r2SCAN meta-GGA run on Zr2Pt3Si4 [Cmce] finished: unscreened plasma frequency = 2.67 eV, RMS Fermi velocity = 3.58 ×10⁵ m/s, resistivity–mean free path product (ρλ) = 28.7 ×10⁻¹⁶ Ω m², smallest principal plasma frequency = 1.75 eV, ħω_p (max) = 3.21 eV, ρ_0λ along the best axis = 22.2 ×10⁻¹⁶ Ω m²
r2SCAN meta-GGA run on Ba2LaAg2TaO8 [P4/mmm] finished: G-modulus = 56.3 GPa, Young's modulus (Y) = 146 GPa, Poisson ratio = 0.30, density ρ = 7.54 g cm⁻³, inverse volume compressibility = 111 GPa, universal elastic anisotropy index = 1.5
r²SCAN+rVV10 shifted to the HSE06 gap run on CsNaMg2As2 [P4mm] finished: computed onset–gap separation (E_onset − E_gap) = 0.12 eV, energy at which direct absorption first reaches 10 per micrometre = 2.43 eV, α_dir(589 nm) = 5.2 per μm, ideal PCE at 0.5 μm absorber thickness (direct transitions only) = 27.6 %
r2SCAN meta-GGA run on Ca3Fe2O5Cl2 [I4/mmm] finished: average spin moment per Fe atom including induced moments = 4.58 μB
r2SCAN meta-GGA run on CoNi4Rh2Ir [P2/m] finished: DOS(E_F) = 0.95 per eV per atom
r2SCAN meta-GGA run on MnFe6Ga6 [Immm] (remark: metallic, and in good metals electrons carry most of the heat) finished: B/G ratio = 1.91, v_l = 5.46 km s⁻¹, speed of sound (transverse waves) = 3.04 km s⁻¹, Debye sound velocity v_D = 3.38 km s⁻¹, Debye temperature θ_D = 421 K, minimum lattice thermal conductivity κ_min = 1.1 W m⁻¹ K⁻¹
r2SCAN meta-GGA run on Sc2Pd4GaAl [P-3m1] finished: Pd–Al nearest-neighbor distance = 2.57 Å, Pd–Ga nearest-neighbor distance = 2.57 Å, Sc–Pd nearest-neighbor distance = 2.83 Å
HSE06 hybrid DFT run on Ba2PdUS6 [C2/m] finished: computed band gap = 1.20 eV